First-principles data

1. monoclinic Ti₇SnNb₄O₂₆ (titanium tin niobium oxide) in P2/m, no. 10: DFT (r2SCAN) cell volume per atom 12.9 Å³/atom
2. tetragonal FrCsS (francium cesium sulfide) in P4/nmm, no. 129: hybrid DFT (HSE06) calculated energy gap 2.58 eV
3. tetragonal HgCd₃Te₄ (mercury cadmium telluride) in I4̄2m, no. 121: r2SCAN+rVV10 modulus of rigidity (G) 14 GPa, Young's modulus (Y) 37 GPa
4. hexagonal NbNaSeS in P6₃mc, no. 186: r2SCAN+rVV10 magnetization M 0.00 Bohr magnetons per atom
5. rhombohedral Mg₄As₂Te in R3̄m, no. 166: HSE06+D3 cell volume per atom 21.3 Å³/atom
6. Na3Sr2YW4Re2O24 in I-4: hybrid DFT (HSE06) calculated minimum vertical gap between the valence and conduction bands 4.47 eV, D_calc 6.05 g cm⁻³, signed distance to the hull of all other phases (positive above) 25 meV/atom
7. trigonal InSi₁₈As₆ in P3̄1m, no. 162: DFT (r2SCAN) surface energy weighted by Wulff facet area fractions 0.24 J/m2, percentage of total facet area from the dominant form in the equilibrium morphology 80 %, flatness of the equilibrium crystal habit 7.5, elongation of the Wulff shape 1, equilibrium crystal shape (ECS) sphericity Ψ 0.50, 5 nm particle formation energy 0.078 eV per atom
8. orthorhombic NiTh₂N₃ (nickel thorium nitride) in Immm, no. 71: DFT (r2SCAN) (remark: the magnetic order is undecided) magnetization M 0.00 Bohr magnetons per atom
9. Cu2ZnSiTeSe3 in Cm: DFT (r2SCAN) magnetization M 0.00 Bohr magnetons per atom
10. La2BeB7 in Pnma: r2SCAN+rVV10 D_calc 5.07 g cm⁻³, signed distance to the hull of all other phases (positive above) 41 meV/atom, crystal binding energy relative to isolated atoms 6.18 eV per atom, electronic density of states at the Fermi level N(E_F) 0.20 per eV per atom
11. orthorhombic intermetallic Ba₃MgIr₂ in Cmcm, no. 63: r2SCAN+rVV10 magnetization M 0.00 Bohr magnetons per atom
12. trigonal Ti₂Au₄N (titanium gold nitride) in P3̄m1, no. 164, spin-paired calculation: DFT (r2SCAN) cell volume per atom 15.3 Å³/atom
13. Cs2LiGaAs2 in P-4m2: HSE06+D3 calculated energy gap 0.73 eV
14. tetragonal Al₂SnS₄ (aluminum tin sulfide) in I422, no. 97, (110) face: DFT (r2SCAN) (remark: may be polar) E_surf 0.72 J/m2
15. W10S19 in Pmc21: r2SCAN+rVV10 formation enthalpy -0.86 eV per atom
16. orthorhombic LuAcS₃ (lutetium actinium sulfide) in Pnma, no. 62: r2SCAN+rVV10 K_0 76 GPa